{"compound": "monoclinic zirconium dioxide", "system": "Mg_{Zr}–Ta_{Zr}, charge -2, spin 1/2, about C1 symmetry, nucleus: Zr with 7 O at 2.07 to 2.26 Å, 3.47 Å from the atom with the most spin", "method": "HSE06", "remark": "not checked against measurements", "quadrupole interaction constant eQV_zz/h for zirconium-91 [MHz]": -20.4, "asymmetry parameter of the electric-field-gradient (EFG) tensor": 0.16}